r2SCAN with semicore states run on InGaZnO4 (amorphous, quench rate = 270 K/ps), O atom (bonded to 2 In and 2 Zn at 1.97 to 2.21 Å), defect-free quenched configuration #4 (remark: such values missed their lab check; a learned potential made the glass) finished: quadrupole coupling C_Q of ¹⁷O = 2.86 MHz
HSE06 on r2SCAN geometries run on amorphous indium gallium zinc oxide with an atomic ratio of In:Ga:Zn = 3:1:2, O atom (bonded to 3 In and 1 Zn; 2.71 Å from the defect) at an O vacancy holding one H (charge +1; as H on metal; the missing O was bonded to 2 In and 2 Zn; nearest metals Zn at 1.8 Å, In at 2.1 Å, In at 2.5 Å, Zn at 2.6 Å and In at 3.1 Å) (remark: such values missed their lab check; a learned potential made the glass) finished: quadrupole coupling C_Q of ¹⁷O = -2.57 MHz
DFT-r2SCAN run on amorphous In-Ga-O with In:Ga = 3:1, O atom (bonded to 2 In and 1 Ga; 1.77 Å from the defect) at interstitial H (charge -1; as a hydroxyl; nearest metals In at 2.6 Å, In at 2.8 Å, In at 2.8 Å, In at 2.9 Å and Ga at 3.0 Å) (remark: such values missed their lab check; a learned potential made the glass; the structure isn't a minimum in HSE06; it may ionize in a larger cell; metals trap two of the electrons, and in HSE06 such forms are almost never as stable as charge +1; includes a lasting rearrangement of the glass) finished: quadrupole coupling C_Q of ¹⁷O = 4.98 MHz, field-gradient asymmetry η = 0.32
HSE06 on r2SCAN geometries run on amorphous indium gallium zinc oxide with an atomic ratio of In:Ga:Zn = 1:3:6, O atom (bonded to 4 Zn; 2.71 Å from the defect) at an O vacancy holding one H (charge -1; as H on metal; the missing O was bonded to 2 Ga and 2 Zn; nearest metals Ga at 1.8 Å, Ga at 2.2 Å, Zn at 2.4 Å, Zn at 2.6 Å and Zn at 2.9 Å) (remark: such values missed their lab check; a learned potential made the glass; metals trap two of the electrons, and in HSE06 such forms are almost never as stable as charge +1) finished: quadrupole coupling C_Q of ¹⁷O = -2.70 MHz
HSE06 on r2SCAN geometries run on amorphous indium gallium zinc oxide with an atomic ratio of In:Ga:Zn = 4:2:3, O atom (bonded to 3 In; 3.91 Å from the defect) at an O vacancy holding two H (charge +2; as one H on metal and a hydroxyl; the missing O was bonded to 3 In; nearest metals In at 2.0 Å, In at 2.2 Å, In at 2.2 Å, Ga at 3.0 Å and Zn at 3.1 Å) (remark: such values missed their lab check; a learned potential made the glass) finished: quadrupole coupling C_Q of ¹⁷O = 6.54 MHz
HSE06 on r2SCAN geometries run on amorphous In-Ga-O with In:Ga = 1:1, O atom (bonded to 2 In and 1 Ga at 1.86 to 2.17 Å), defect-free quenched configuration #2 (remark: such values missed their lab check; a learned potential made the glass) finished: quadrupole coupling C_Q of ¹⁷O = 5.66 MHz
HSE06 on r2SCAN geometries run on amorphous indium gallium zinc oxide with an atomic ratio of In:Ga:Zn = 1:1:4, O atom (bonded to 1 In and 3 Zn; 3.76 Å from the defect) at an O vacancy holding two H (charge +2; as one H on metal and a hydroxyl; the missing O was bonded to 1 Ga and 2 Zn; nearest metals Ga at 1.8 Å, Zn at 1.9 Å, Zn at 2.9 Å, Ga at 3.3 Å and Zn at 3.4 Å) (remark: such values missed their lab check; a learned potential made the glass) finished: quadrupole coupling C_Q of ¹⁷O = 1.75 MHz
HSE06 on r2SCAN geometries run on amorphous In2O3, O atom (bonded to 4 In; 3.64 Å from the defect) at interstitial H (charge +1; as a hydroxyl; nearest metals In at 2.5 Å, In at 2.5 Å, In at 2.6 Å, In at 2.7 Å and In at 2.8 Å) (remark: such values missed their lab check; a learned potential made the glass) finished: quadrupole coupling C_Q of ¹⁷O = -3.37 MHz
HSE06 on r2SCAN geometries run on amorphous indium gallium zinc oxide with an atomic ratio of In:Ga:Zn = 2:2:1, O atom (bonded to 2 Ga and 1 Zn; 3.13 Å from the defect) at interstitial H (charge -1; as a hydroxyl; nearest metals Zn at 2.4 Å, Ga at 2.5 Å, In at 2.5 Å, In at 3.0 Å and Ga at 3.2 Å) (remark: such values missed their lab check; a learned potential made the glass; it may ionize in a larger cell; metals trap two of the electrons, and in HSE06 such forms are almost never as stable as charge +1) finished: quadrupole coupling C_Q of ¹⁷O = 5.83 MHz
HSE06 on r2SCAN geometries run on amorphous In-Ga-Zn oxide (In:Ga:Zn = 1:3:2), O atom (bonded to 3 Ga; 2.84 Å from the defect) at an O vacancy holding two H (charge 0; as two H on metals; the missing O was bonded to 2 Ga and 1 Zn; nearest metals Ga at 1.9 Å, Ga at 2.0 Å, Zn at 2.2 Å, Ga at 3.1 Å and Ga at 3.2 Å) (remark: such values missed their lab check; a learned potential made the glass) finished: quadrupole coupling C_Q of ¹⁷O = 6.44 MHz
HSE06 on r2SCAN geometries run on amorphous In-Zn-O with In:Zn = 1:5, O atom (neighbours Zn at 1.97 Å (which has 4 O), Zn at 1.98 Å (4 O), Zn at 2.00 Å (3 O), In at 2.14 Å (5 O); 3.66 Å from the defect) at an O vacancy (charge 0; the missing O was bonded to 1 In and 3 Zn; nearest metals Zn at 1.6 Å, Zn at 1.7 Å, In at 2.2 Å, Zn at 2.6 Å and Zn at 3.1 Å) (remark: such values missed their lab check; a learned potential made the glass) finished: quadrupole coupling C_Q of ¹⁷O = -3.21 MHz, field-gradient asymmetry η = 0.55
DFT-r2SCAN run on amorphous Ga-Zn oxide (Ga:Zn = 1:5), O atom (bonded to 1 Ga and 3 Zn; 3.18 Å from the defect) at an O vacancy holding one H (charge -1; as H on metal; the missing O was bonded to 4 Zn; nearest metals Zn at 1.8 Å, Zn at 1.8 Å, Zn at 2.2 Å, Zn at 2.7 Å and Zn at 3.3 Å) (remark: such values missed their lab check; a learned potential made the glass; metals trap two of the electrons, and in HSE06 such forms are almost never as stable as charge +1) finished: quadrupole coupling C_Q of ¹⁷O = 3.36 MHz, field-gradient asymmetry η = 0.34
HSE06 on r2SCAN geometries run on amorphous indium gallium zinc oxide with an atomic ratio of In:Ga:Zn = 1:1:2, O atom (of a hydroxyl; neighbours Zn at 2.03 Å (which has 4 O), Zn at 2.07 Å (4 O), In at 2.27 Å (6 O); H at 0.988 Å; 0.99 Å from the defect) at interstitial H (charge +1; as a hydroxyl; nearest metals Zn at 2.2 Å, Zn at 2.5 Å, Zn at 2.5 Å, In at 2.7 Å and Zn at 3.1 Å) (remark: such values missed their lab check; a learned potential made the glass) finished: quadrupole coupling C_Q of ¹⁷O = -4.97 MHz, field-gradient asymmetry η = 0.23
LAK on r2SCAN geometries run on amorphous indium gallium zinc oxide with an atomic ratio of In:Ga:Zn = 2:1:1, O atom (bonded to 1 In and 2 Zn; to 2 In and 2 Zn without the defect; 3.31 Å from the defect) at an O vacancy (charge +2; the missing O was bonded to 3 In; nearest metals In at 2.2 Å, In at 2.5 Å, Ga at 2.7 Å, Zn at 2.7 Å and Zn at 2.8 Å) (remark: such values missed their lab check; a learned potential made the glass; includes a lasting rearrangement of the glass) finished: quadrupole coupling C_Q of ¹⁷O = 5.16 MHz
LAK on r2SCAN geometries run on amorphous indium gallium zinc oxide with an atomic ratio of In:Ga:Zn = 5:1:3, O atom (bonded to 2 In and 2 Zn; to 3 In and 2 Zn without the defect; 2.65 Å from the defect) at an O vacancy (charge 0; the missing O was bonded to 3 In; nearest metals In at 2.0 Å, Zn at 2.2 Å, In at 2.4 Å, In at 2.5 Å and In at 2.9 Å) (remark: such values missed their lab check; a learned potential made the glass; the structure isn't a minimum in HSE06; it may ionize in a larger cell; the sign means little, as η is near 1) finished: quadrupole coupling C_Q of ¹⁷O = -1.40 MHz
LAK on r2SCAN geometries run on amorphous In-Zn oxide (In:Zn = 1:1), O atom (bonded to 1 In and 2 Zn; 3.58 Å from the defect) at an O vacancy holding one H (charge -1; as H on metal; the missing O was bonded to 1 In and 3 Zn; nearest metals Zn at 1.8 Å, Zn at 2.1 Å, In at 2.2 Å, Zn at 2.4 Å and Zn at 3.3 Å) (remark: such values missed their lab check; a learned potential made the glass; it may ionize in a larger cell; metals trap two of the electrons, and in HSE06 such forms are almost never as stable as charge +1) finished: quadrupole coupling C_Q of ¹⁷O = 2.57 MHz
r2SCAN with semicore states run on amorphous Ga-Zn oxide (Ga:Zn = 1:1), O atom (bonded to 1 Ga and 3 Zn at 1.90 to 2.22 Å), defect-free, quenched sample 1 (remark: such values missed their lab check; a learned potential made the glass) finished: quadrupole coupling C_Q of ¹⁷O = -3.35 MHz
DFT-r2SCAN run on amorphous indium gallium zinc oxide with an atomic ratio of In:Ga:Zn = 2:1:2, O atom (neighbours Ga at 1.95 Å (which has 4 O), Zn at 2.09 Å (4 O), In at 2.13 Å (5 O), In at 2.28 Å (6 O); 2.47 Å from the defect) at an O vacancy (charge +2; the missing O was bonded to 3 In; nearest metals In at 2.2 Å, In at 2.9 Å, In at 3.0 Å, Zn at 3.1 Å and Ga at 3.6 Å) (remark: such values missed their lab check; a learned potential made the glass) finished: quadrupole coupling C_Q of ¹⁷O = 2.46 MHz, field-gradient asymmetry η = 0.87
LAK on r2SCAN geometries run on amorphous indium gallium zinc oxide with an atomic ratio of In:Ga:Zn = 1:4:1, O atom (bonded to 2 In and 1 Ga; to 2 In and 2 Ga without the defect; 2.46 Å from the defect) at an O vacancy (charge +2; the missing O was bonded to 1 In and 2 Ga; nearest metals Ga at 1.7 Å, Ga at 2.1 Å, In at 2.8 Å, Zn at 3.0 Å and Ga at 3.4 Å) (remark: such values missed their lab check; a learned potential made the glass) finished: quadrupole coupling C_Q of ¹⁷O = 3.93 MHz
HSE06 on r2SCAN geometries run on amorphous Ga-Zn-O with Ga:Zn = 2:1, O atom (bonded to 3 Ga; 3.99 Å from the defect) at interstitial H (charge -1; as H on metal; nearest metals Ga at 1.6 Å, Ga at 2.1 Å, Ga at 2.9 Å, Zn at 3.1 Å and Zn at 3.2 Å) (remark: such values missed their lab check; a learned potential made the glass; usually not the lowest form at this charge; includes a lasting rearrangement of the glass) finished: quadrupole coupling C_Q of ¹⁷O = 5.23 MHz
DFT-r2SCAN run on amorphous indium gallium zinc oxide with an atomic ratio of In:Ga:Zn = 5:1:6, O atom (bonded to 2 In and 2 Zn at 2.00 to 2.19 Å), defect-free quenched configuration #2 (remark: such values missed their lab check; a learned potential made the glass; the sign means little, as η is near 1) finished: quadrupole coupling C_Q of ¹⁷O = 3.22 MHz, field-gradient asymmetry η = 0.94